Simulation summary

- HfHg (#129): r2SCAN incompressibility 101 GPa
- Ru2S4Si (#227): r2SCAN incompressibility 120 GPa
- LuCo2B2 (I4/mmm): r2SCAN incompressibility 153 GPa
- K2PbSr (#194): r²SCAN+rVV10 incompressibility 14 GPa
- iron uranate (#141): r²SCAN+U incompressibility 196 GPa
- ordered Cd0.25Zn0.75S (#31): r2SCAN incompressibility 73 GPa
- Cu4Si4YZr2 (#71): PBE incompressibility 131 GPa
- In2LaPt (#63): r2SCAN incompressibility 85 GPa
- C2CoNaO6 (#146): r2SCAN incompressibility 72 GPa
- BBe2NO2 (#156): PBE incompressibility 257 GPa
- EuRu2Si2 (#139): r2SCAN incompressibility 113 GPa
- A15 AsV3: r2SCAN incompressibility 208 GPa
- TiCoGeH (P4/nmm): r2SCAN incompressibility 164 GPa
- AgBaMg2 (#63): PBE incompressibility 26 GPa
- Ba2HgBi2 (Ibam): r²SCAN+rVV10 incompressibility 32 GPa
- Br7GaLa6 (#225): r²SCAN+U incompressibility 34 GPa